Simulation summary

Task: estimate the HSEsol result for YCr₂AlO₆ (No. 146).
Answer: calculated band gap 4.15 eV

Task: estimate the GAM result for TaNb₂W₄Cu (No. 166).
Answer: calculated band gap 0.00 eV

Q: What does r2SCAN meta-GGA give for Sc₃N (No. 167)?
A: The calculated band gap is 0.00 eV.

Task: estimate the HSE06 hybrid DFT result for carbon diselenide (CSe₂) (No. 136) (at 3 GPa).
Answer: calculated band gap 1.96 eV

Task: estimate the HSE06 hybrid DFT result for Hf₂Ti₄AgSb (No. 6).
Answer: calculated band gap 0.00 eV

Q: What does B1WC give for ordered Ga₀.₈₇₅Al₀.₁₂₅Te₀.₃₇₅Se₀.₆₂₅ (No. 156)?
A: The calculated band gap is 1.41 eV.

Q: What does DSH give for C₂₀H₈S₂ (No. 14) (at 2 GPa)?
A: The calculated band gap is 3.23 eV.

Task: estimate the HSE06+D3(BJ) result for C₇H₃ClN₂O₂ (No. 2) (at 3 GPa).
Answer: calculated band gap 3.55 eV